With CAM-B3LYP, we obtain for double perovskite Ca2OsInO6 (remark: not the ground state) a theoretical maximum bandgap in the neighbourhood of the Fermi energy of 5.221 eV, a theoretical energy of the lowest unoccupied state relative to the highest occupied state of 5.221 eV and a largest atomic spin magnetic moment of 1.737 μB.